| crystal | symmetry | case | theory | result |
|---|---|---|---|---|
| FeSc3Si3 | C2/m, #12 | titanium replacing scandium (Ti_{Sc}) (10-fold site), 1 in 18 | MACE-MPA-0 (machine-learned potential) | substitutional energy 0.3 eV |
| Au3Cu2Zn3 (10-10) surface | P-62m, #189 | 18.1 Å film | r2SCAN meta-GGA | ⟨dNN⟩ 2.570 Å; distance between the top and bottom atomic planes of the slab 16.21 Å; min. internuclear distance 2.498 Å |
| calcium metagermanate wollastonite | P-1, #2 | iron replacing germanium (Fe_{Ge}) (site 3 of 3), 1 in 6 | r2SCAN meta-GGA | calculated widest DOS gap near the Fermi level EF 1.160 eV; calculated E_LUMO − E_HOMO 1.160 eV |
| LuHCl | - | C substituting for H in a sheet, 1 in 8 | r2SCAN meta-GGA | cell spin magnetic moment 1 μ_B; maximum atom-resolved spin moment 0.193 μ_B |